Calculated properties

At the PBEsol level, Cd3ZnTeS3 in R3m shows a harmonic average of the effective mass of holes over crystal directions of 0.240 m_0, a polycrystalline shear modulus in the Voigt-Reuss-Hill approximation of 18.29 GPa, a modulus of elasticity (Hill average) of 49.67 GPa, a highest zone-center phonon frequency of the computed cell of 275.1 cm⁻¹, a ΔH_mix relative to Cd₃ZnTe₄ (P-43m) and Cd₃ZnS₄ (P-43m) of 33.63 meV/atom and a Voigt-Reuss-Hill Poisson ratio ν_VRH of 0.358.